Simulation summary

r2SCAN run on Ag4C4N4TeS3 (Pm) finished: mean distance from S to its nearest neighbour = 1.646 Å, mean distance from Te to its nearest neighbour = 2.026 Å